optB88-vdW//r2SCAN+rVV10 predicts that the reaction FC6H4NH2 → C6H5FN* + H* (by C-H scission) on bare Ru(0001) (1.01 nm² cell) (remark: not checked against measurements) has an E(adsorbed products) − E(separated reactants) of -2.28 eV.

r2SCAN+rVV10//rev-vdW-DF2 predicts that CH3CHCHCCH* → CH3CCHCCH* + H* on Mo(321) (remark: not checked against measurements) has an energy of reaction with all species adsorbed separately of -0.67 eV.

ωB97M-V//r2SCAN+rVV10 gives the reaction Ru(tmm)(CO)3 → Ru(tmm)(CO)2* + CO (Ru(tmm)(CO)3 = tricarbonyl(trimethylenemethane)ruthenium) at a full inhibitor layer of butanoic acid (bound by nPrCOOH + OH* → C4H7O2* + H2O; 0.7 per nm²) on methylated amorphous SiO2 with 2.8 Si-CH3/nm² and 1.4 OH/nm² (model of SiOCH) (surface cell area 1.45 nm²) (remark: not checked against measurements; one patch of a glass that a learned potential made; the slab may have a lower form) an E(adsorbed products) − E(separated reactants) of 0.51 eV and a reaction energy from the separated reactants to the separated products of 0.71 eV.